MoP [#187], WC structure, under uniaxial tensile stress along [10-10]
functional: r2SCAN
lowest phonon frequency (over a small supercell's wavevectors without the translations, negative if imaginary, at 17.5% tensile strain): 2.52 THz

HfO2 [#14], baddeleyite-type, a < b < c setting, β = 100°, fully relaxed uniaxial tension in the [101] direction
functional: r2SCAN
lowest phonon frequency (over a small supercell's wavevectors without the translations, negative if imaginary, at 5% tensile strain): 2.44 THz

SiO2 [#152], α-quartz structure, uniaxial tension along [10-11], all other stress components relaxed
functional: r2SCAN
remark: the indices depend on the axes' setting, which may be turned 180° about c from the usual one
lowest phonon frequency (over a small supercell's wavevectors without the translations, negative if imaginary, at 30% tensile strain): 2.36 THz

WSi2 [#139], C11b, uniaxial strain ⊥ (100), transverse lattice vectors fixed
functional: r2SCAN
lowest phonon frequency (over a small supercell's wavevectors without the translations, negative if imaginary, at 12% tensile strain): 1.85 THz
lowest phonon frequency (over a small supercell's wavevectors without the translations, negative if imaginary, at 15% tensile strain): 0.52 THz

Al [Fm-3m], in shear on (111) along [11-2], other stresses relaxed
functional: r2SCAN
remark: past the first instability in r2SCAN
lowest phonon frequency (over a small supercell's wavevectors without the translations, negative if imaginary, at 17.5% shear strain): -1.65 THz

LiTaO3 [#161], LiNbO3-type phase, under pure shear stress on (0001) along [1-100]
functional: r2SCAN
lowest phonon frequency (over a small supercell's wavevectors without the translations, negative if imaginary, at 12.2% shear strain): 2.86 THz

IrO2 [#136], rutile-type structure, in tension along [100], other stresses relaxed
functional: r2SCAN
remark: run without spin, though a magnetic state lies lower at the highest stress
lowest phonon frequency (over a small supercell's wavevectors without the translations, negative if imaginary, at 30% tensile strain): 1.59 THz

TaN [#187], WC structure, under uniaxial compressive stress along [0001]
functional: r2SCAN
remark: past the first instability in r2SCAN
lowest phonon frequency (over a small supercell's wavevectors without the translations, negative if imaginary, at 22% compressive strain): -2.45 THz
lowest phonon frequency (over a small supercell's wavevectors without the translations, negative if imaginary, at 24% compressive strain): -10.81 THz

Al2O3 [R-3c], corundum-type structure, in biaxial tension in (11-20), equal strains in the plane, free along its normal
functional: r2SCAN
lowest phonon frequency (over a small supercell's wavevectors without the translations, negative if imaginary, at 6% biaxial strain): 5.33 THz
lowest phonon frequency (over a small supercell's wavevectors without the translations, negative if imaginary, at 8% biaxial strain): 4.24 THz

AlN [#186], wurtzite, equibiaxial tensile strain in the (11-20) plane, out-of-plane stress relaxed
functional: r2SCAN
lowest phonon frequency (over a small supercell's wavevectors without the translations, negative if imaginary, at 14% biaxial strain): 4.62 THz

ZrB2 [#191], AlB2-type phase, under pure shear stress on (11-22) along [11-2-3]
functional: r2SCAN
lowest phonon frequency (over a small supercell's wavevectors without the translations, negative if imaginary, at 14% shear strain): 5.72 THz
lowest phonon frequency (over a small supercell's wavevectors without the translations, negative if imaginary, at 17.5% shear strain): 4.64 THz

InP [F-43m], under a constant hydrostatic pressure of 8 GPa, in tension along [111], other stresses relaxed, stress and strain counted from the hydrostatic state
functional: r2SCAN
lowest phonon frequency (over a small supercell's wavevectors without the translations, negative if imaginary, at 20% tensile strain): 1.07 THz

NiSi [#62], MnP-type, b < a < c, (010)[001] shear, all other stress components relaxed
functional: r2SCAN
lowest phonon frequency (over a small supercell's wavevectors without the translations, negative if imaginary, at 10.5% shear strain): 3.82 THz

Ru [#194], uniaxial tension along [2-1-10] superimposed on a constant hydrostatic tensile stress of 2 GPa, other stress components relaxed, stress and strain relative to the hydrostatic state
functional: r2SCAN
lowest phonon frequency (over a small supercell's wavevectors without the translations, negative if imaginary, at 10% tensile strain): 1.35 THz

Ta [#229], [221] tensile deformation with full transverse and shear relaxation
functional: r2SCAN
lowest phonon frequency (over a small supercell's wavevectors without the translations, negative if imaginary, at 17.5% tensile strain): 1.15 THz
lowest phonon frequency (over a small supercell's wavevectors without the translations, negative if imaginary, at 20% tensile strain): 0.62 THz

NiAl [Pm-3m], under a constant hydrostatic pressure of 4 GPa, in tension along [100], other stresses relaxed, stress and strain counted from the hydrostatic state
functional: r2SCAN
remark: past the first instability in r2SCAN
lowest phonon frequency (over a small supercell's wavevectors without the translations, negative if imaginary, at 40% tensile strain): 0.60 THz
lowest phonon frequency (over a small supercell's wavevectors without the translations, negative if imaginary, at 42.5% tensile strain): -1.73 THz
lowest phonon frequency (over a small supercell's wavevectors without the translations, negative if imaginary, at 47.5% tensile strain): -3.79 THz
lowest phonon frequency (over a small supercell's wavevectors without the translations, negative if imaginary, at 55% tensile strain): -5.08 THz